We ran r2SCAN on the (1 0 0) surface of CsCNS (space group Pnma) (11.9 Å thick layer) and found that its γ_surf is 0.14 J m⁻².
When cubic perovskite BaRuO3 (space group Pm-3m) is calculated with r2SCAN, the density of electronic states g(E) within roughly 0.4 eV on either side of the Fermi level is 0.300 states/eV per atom, the degree of spin polarisation around E_F is -40.66 % and the largest single-site spin moment (m_max) is 1.166 Bohr magnetons.
We ran r2SCAN+rVV10 on the (10-10) surface of InAlO3 (space group P63/mmc) (11.3 Å thick layer) and found that its ionization potential is 5.78 eV.
When orthorhombic magnesium germanium nitride is calculated with PBE, the V/N is 12.1 Å3/atom.
We ran LDA on a sheet of Ga2TeSe (space group R3m) (3 layers) and found that its conduction-band effective mass is 0.13 m_0.
We ran r2SCAN on the (0 0 1) surface of rock-salt titanium nitride (4.2 Å thick layer) and found that its γ_surf is 1.56 J m⁻².
When a neutral In monovacancy in InGaO3 (space group R32) (40-atom host supercell) is calculated with PBE, the total magnetic moment per cell is 2.999 Bohr magnetons and the largest single-site spin moment (m_max) is 0.424 Bohr magnetons.
We ran PBE on Sn3SiGe3C (space group R3m) and found that its heat of formation is 0.35 eV per atom.
We ran PBE on Ge3Sn2SiN8 (space group C2) and found that its alloy formation enthalpy from the C2 parent compounds Ge3Si3N8 and Ge3Sn3N8 is 2.223 meV atom⁻¹.
We ran PET-MAD-S 1.6 (machine-learned potential) on Ti3S4 (space group P63/m) and found that its VRH shear modulus G is 49.80 GPa, its Young's modulus (Voigt–Reuss–Hill average) is 121.0 GPa, its elastic stiffness constant C11 is 124.1 GPa, its elastic stiffness constant C12 is 43.17 GPa, its elastic stiffness constant C13 is 40.91 GPa and its elastic stiffness constant C33 is 139.7 GPa.
When a Zn atom occupying an Al lattice site (next to 6 Al, 2 Ni and 3 Pt) in PtNiAl3 (space group Cm) (biaxial ε_∥ = -0.5% on (11-20), doping level 1/18) is calculated with AM05 (remark: doubtful: it includes the strain energy of another functional's geometry), the ΔE_sub is 0.86 eV.
We ran PBEsol on the (1 0 0) surface of Al3As2Sb (space group Imm2) (4.1 Å thick layer) and found that its mean nearest-neighbour distance is 2.444 Å, its slab thickness d between the centres of the outermost atoms is 3.002 Å and its minimum nearest-neighbour distance is 2.400 Å.
When a neutral N monovacancy in Ti2CN (space group R-3m) (32-atom host supercell, chemical potentials taken from the elemental phases) is calculated with rev-vdW-DF2 (remark: doubtful: it includes the strain energy of another functional's geometry), the formation energy is 3.02 eV.
We ran PBEsol+SOC on the (11-20) surface of SnCSi6 (space group R3m) (3.7 Å thick layer) and found that its E_vac − E_CBM is 4.55 eV.
When a C atom occupying a N lattice site in Ba2ZnN2 (space group Immm) (10% C-doped, under -1% (100) epitaxial strain) is calculated with PBEsol, the unit-cell parameter a is 4.082 Å, the lattice parameter b is 4.176 Å, the cell length c is 12.69 Å, the average distance from the impurity site to its closest neighbour is 1.843 Å and the volumetric strain based on volume per atom is 0.099 %.
We ran PBE+D3(BJ) on an atomically thin sheet of HfSn2Se6 (space group C2/m) (2 ML) and found that its cleavage energy E_cl is 0.37 J m⁻².
When a neutral Cd-on-Te antisite defect (next to 3 Cd and 1 Mg) in MgCdTe2 (space group R3m) (-2% biaxial strain in the (0001) plane (cubic {111}), 28-atom supercell, referenced to the pure elements) is calculated with r2SCAN (remark: doubtful: it includes the strain energy of another functional's geometry), the formation energy is 3.57 eV.
When the (0 0 1) surface of anosovite-type tantalum(V) nitride (5.2 Å thick layer) is calculated with PBE, the E_vac − E_CBM is 4.44 eV.
When the (110) surface of Fe4Ni (space group I4/m) (13.5 Å film) is calculated with PBE, the WF is 4.04 eV.
We ran r2SCAN on an O atom occupying a C lattice site (next to 2 Hf, 2 Nb and 2 Ta) in HfTaNb2C4 (space group Cmmm) (12.5% O-doped) and found that its unit-cell parameter a is 6.370 Å, its lattice parameter b is 9.058 Å, its cell length c is 3.187 Å, its mean dopant-site bond length (CN = 6) is 2.355 Å and its volumetric strain based on volume per atom is 0.093 %.
When an atomically thin sheet of triniobium octachloride (space group P-3m1) (3 ML) is calculated with PBE+D3(BJ), the density of electronic states g(E) within roughly 0.2 eV on either side of the Fermi level is 0.466 states/eV per atom.
When Cd6SeSTe4 (space group P3) is calculated with HSE06@PBE, the theoretical band gap E_g is 1.09 eV.
We ran PBEsol on C substituting for N (next to 3 Ge and 1 Sn) in SnGe2N4 (space group Imma) (1 in 16) and found that its ΔE_sub is 2.94 eV.
When an atomically thin sheet of W2S3Se (space group P21/m) (1 layer thick) is calculated with TPSS, the theoretical minimum direct energy gap is 1.857 eV.